Computed values

When Sc2Ni3Cu3 (R32) is calculated with PBEsol, the density of states N(E) averaged over approximately EF ± 0.4 eV is 0.560 states/eV per atom.
When Mn substituting for Ir in V6IrNi (Pm-3) (1 in 4) is calculated with OFR2, the density of states N(E) averaged over approximately EF ± 0.4 eV is 0.968 states/eV per atom.